Simulation summary

Q: What does r2SCAN on r2SCAN+rVV10 geometries give for an unsupported 6-cation-layer HfO2 (101) slab cleaved from the tetragonal P42/nmc phase (both faces clean, 1 O vacancy and 2 substitutional In (Hf site, mid-film) per 45 Å² cell, (hkl) in the 3.6 × 3.6 × 5.2 Å setting) (remark: not checked against measurements; the doped film is only metastable)?
A: The solution energy (taking up bixbyite In2O3 and giving off monoclinic HfO2) is 0.915 eV per In and the magnitude of the doping-induced change in the vacuum-level step is 0.67 eV.